Simulation summary

Compound	Space group	System	Theory	Remark	Result
intermetallic Mn$_3$Co	P6$_3$/mmc	molybdenum substituting for manganese, 1/18 substitution	mBEEF	-	electronic density of states near the Fermi level (within about 0.4 eV) 1.133 states/eV per atom
Mg2Pd3Cu3	Pmmm	neutral Cu vacancy (next to 4 Cu, 4 Mg and 4 Pd), 32-atom cell, from the pure elements	r2SCAN+D3(BJ)-ATM	-	formation energy E$_f$ 0.98 eV
SrNiGe2	Cmmm	(100) surface, 8.3 Å film	PBEsol	-	electronic density of states near the Fermi level (within about 0.2 eV) 0.603 states/eV per atom
SnS2	Fd-3m	Te substituting for S, 1 in 32	PBEsol	-	substitution energy E$_{sub}$ 0.78 eV
intermetallic IrRh$_2$Zn	I4/mmm	-	PBEsol	-	electronic density of states near the Fermi level (within about 0.2 eV) 0.739 states/eV per atom; ⟨v$_F$⟩ 3.577 10⁵ m/s
Mo2RhCo	P4/mmm	-	vdW-DF3-opt2	-	electronic density of states near the Fermi level (within about 0.4 eV) 0.750 states/eV per atom
L12 Pd3Sn	Pm-3m	Au substituting for Sn, 25% Au	r2SCAN+rVV10	-	calculated energy gap between occupied and unoccupied states 0.000 eV
intermetallic Mg$_5$Ga$_2$(0 0 1) slab	C2/c	film thickness 11.3 Å	HSE12s	doubtful: it includes the strain energy of another functional's geometry	E$_{surf}$ 0.79 J m⁻²